Calculated properties

1. Y<sub>2</sub>Zr<sub>2</sub>N<sub>3</sub> [C2/m, monoclinic], (001) face, film thickness 5.5 Å: r2SCAN density of states within about 0.2 eV of the Fermi level 0.913 states/eV per atom
2. Au5Sn [R32], Ga substituting for Au (next to 10 Au and 2 Sn), 20% Ga: LDA density of states within about 0.4 eV of the Fermi level 0.311 states/eV per atom
3. W<sub>3</sub>MoS<sub>2</sub>Se<sub>6</sub> [P-6m2, hexagonal]: TASK calculated widest gap near the Fermi level 1.029 eV, calculated gap between filled and empty levels 1.029 eV
4. LaRhNiSnAs [P4/nmm], (101) surface, 11.9 Å film: optB86b-vdW (remark: doubtful: it includes the strain energy of another functional's geometry) surface energy 1.2 J/m2
5. MgCeCu<sub>2</sub> [P6<sub>3</sub>/mmc, hexagonal]: PBEsol volume 19 Å³/atom
6. CdZn<sub>3</sub>S<sub>2</sub>Se<sub>2</sub> [Pm, monoclinic], V<sub>Se</sub><sup>×</sup> defect (next to 4 Zn), cell size N<sub>atoms</sub> = 32: HSE06 calculated widest gap near the Fermi level 2.552 eV, calculated gap between filled and empty levels 2.552 eV
7. LaAg<sub>5</sub> [F-43m, cubic], V<sub>Ag</sub><sup>×</sup> defect (6-fold site), cell size N<sub>atoms</sub> = 24: WC density of states within about 0.4 eV of the Fermi level 0.495 states/eV per atom
8. Sr4ScTi3O12 [Im-3m], neutral Sr-on-Ti antisite, 40-atom cell, from the pure elements: PBEsol formation energy 10.5 eV
9. InAl3As3Sb [R3m], neutral As interstitial, 32-atom cell, from the pure elements: PBEsol formation energy 2.4 eV
10. CoRhAs2 [P21/m]: PBEsol+DMFT largest lasting moment of a d shell in the paramagnet 0.224 μB, largest instantaneous moment of a d shell 1.385 μB, mass enhancement of the quasiparticles 1.315
11. Sb<sub>2</sub>Se<sub>2</sub>Te [R-3m, rhombohedral], I<sub>Te</sub> defect, 1 in every 7 substituted: optB88-vdW (remark: doubtful: it includes the strain energy of another functional's geometry) substitution energy -0.3 eV
12. ZnSbI [Cmcm, orthorhombic], free-standing 2D crystal, number of layers: 1: r2SCAN+rVV10 ionization potential 5.0 eV